Calculated properties

Formula  Space group  Theory  ΔH_f [eV atom⁻¹]
LaY3P4  R-3m  r2SCAN+rVV10  -1.85
K2PtI6  R-3  r2SCAN+rVV10  -0.87
KNbCl6  Cc  r2SCAN+rVV10  -1.76
KVF3  P-1  PBE  -2.60